{"formula": "Li1 Pt2", "sg": "Fd-3m", "xc": "DFT (r2SCAN)", "net magnetic moment [μB per atom]": 0.00}
{"formula": "LuZn2In2", "sg": "I4/mmm", "xc": "DFT-PBE", "net magnetic moment [μB per atom]": 0.00}
{"formula": "Cl4 Ga1 Hg1", "sg": "P-1", "xc": "r2SCAN+D4", "net magnetic moment [μB per atom]": 0.00}
{"formula": "Al1 Au1 Sr1", "sg": "I41md", "xc": "DFT (r2SCAN)", "net magnetic moment [μB per atom]": 0.00}